Simulation summary

r2SCAN predicts that RuAl (CsCl-type) Σ9[1-10](221) STGB with W on Ru sites (GB solute coverage = 1.25 atoms nm⁻²) (remark: not checked against measurements) has a segregation energy from the same sort of site in bulk RuAl (negative if bound) (most stable site) of -1.06 eV.